RuO4 adsorbed on Si(111)-(1×1)-Cl with monolayer Cl termination of the top Si atoms, coverage 0.87 per nm², reacted: split into RuO2Cl (with Cl from the surface, on Si) and 2 × O (on Si), 2 Ru-O bonds opened / RPBE-D3//r²SCAN+rVV10 (remark: not checked against measurements; other products may be lower) / reaction energy for chemisorption from the gas, with reaction at the surface (negative = exothermic) -3.68 eV